1. Ca3Au2Zn9 (C2/m): HISS density of states within about 0.4 eV of the Fermi level 0.309 states/eV per atom
2. Zr4IrGa (P4/mcc), neutral Zr-on-Ga antisite, 24-atom cell, from the pure elements: OFR2 (remark: doubtful: it includes the strain energy of another functional's geometry) formation energy 1.94 eV
3. CdInSbSe (R3m, #160): DFT (PBEsol) lowest optical phonon at the zone centre (negative if imaginary) 31.93 cm⁻¹
4. Ti5Mo (P-1, #2), (110) facet, 7.9 Å film: DFT (PBEsol) work function 3.87 eV
5. CuHf2Bi3 (P-4m2, #115), antimony substituting for bismuth (8-fold site), 1 in 12: DFT-LDA density of states within about 0.4 eV of the Fermi level 0.587 states/eV per atom
6. Cu3NiTeSe3 (R3m, #160): DFT-LDA (remark: doubtful: it includes the strain energy of another functional's geometry) formation energy -0.06 eV/atom
7. ordered Zr0.5Ti0.5SiSe (P4mm, #99), neutral native selenium interstitial, 48-atom cell, from the pure elements: DFT-LDA (remark: doubtful: it includes the strain energy of another functional's geometry) formation energy 4.00 eV
8. TiPd2 (I4/mmm, #139), indium substituting for palladium, 1 in 18: r2SCAN-L density of states within about 0.4 eV of the Fermi level 0.575 states/eV per atom
9. MgLaPd2 (R-3m, #166): SevenNet-0 (machine-learned potential) bulk modulus 76 GPa
10. KTlO2 (R-3m, #166), (11-20) facet, 8.6 Å film: mBEEF (remark: doubtful: it includes the strain energy of another functional's geometry) surface energy 0.48 J/m2
11. MnAg2Au6Cu2 (C2/m): MACE-MPA-0 (machine-learned potential) volume 16.8 Å³/atom
12. hexagonal pentaniobium trisilicide, cobalt substituting for silicon, 1 in 12: r2SCAN meta-GGA lattice constant a 7.542 Å, lattice constant c 5.240 Å, mean distance from the doped site to its 11 nearest neighbours 2.720 Å, change in volume per atom -0.299 %
13. SbSe2 (C2/m), sheet, 2 layers: r2SCAN+D3(BJ) hole mass (harmonic mean over directions) 0.361 m_e
14. lead titanate (PbTiO3) (P21/m, #11): SevenNet-0+D3(BJ) (machine-learned potential) formation energy -2.33 eV/atom; vs experimental value: PbTiO3 (tetragonal, P4mm): formation enthalpy = -1145.2 kJ/mol (298 K)
15. Ru4CuAl5 (P4/mmm), (101) surface, 11.8 Å film: BEEF-vdW density of states within about 0.2 eV of the Fermi level 0.660 states/eV per atom
16. ordered InP0.25As0.5Sb0.25 (P1, #1), neutral copper interstitial defect, 32-atom cell, from the pure elements: HSE06 hybrid DFT (remark: doubtful: it includes the strain energy of another functional's geometry) formation energy 1.38 eV